Formula & Case & Method & Remark & Result \\
\hline
the reaction Ru(C6H6)(chd)* → Ru(C6H6)* + chd* on Ru(0001) precovered with 7.5 H per nm² & 1.59 nm² cell, chd: 1,3-cyclohexadiene & harmonic transition-state theory on RPBE//rev-vdW-DF2 & only an estimate, as no saddle converged; may be too fast, as any rise to the separated fragments isn't counted; the reactant is unbound in this method, so this means little & log10 of the forward rate constant in s⁻¹ at 200 °C -21.7; log10 of the forward rate constant in s⁻¹ at 300 °C -15.5; log10 of the forward rate constant in s⁻¹ at 400 °C -11.1 \\
Rh(c-CH$_{2}$CHCHCHCHCH)* → Rh* + c-CH$_{2}$CHCHCHCHCH* on Rh(211) & - & harmonic transition-state theory on r²SCAN+rVV10//rev-vdW-DF2 & the same calculation in rev-vdW-DF2 missed its lab check on barriers; the slab's lower magnetic state isn't used & log10 of the forward rate constant in s⁻¹ at 200 °C 6.0; log10 of the forward rate constant in s⁻¹ at 300 °C 7.2; log10 of the forward rate constant in s⁻¹ at 400 °C 8.0; base-10 logarithm of the per-site reverse rate constant in s⁻¹ at 300 °C and unit coverages 8.1 \\